Computed values

* monoclinic Si3Ge2C3 in No. 5: LC-ωPBE (remark: doubtful: it includes the strain energy of another functional's geometry) alloy formation enthalpy from the I-42m parent compounds Si5C3 and Ge5C3 33.37 meV atom⁻¹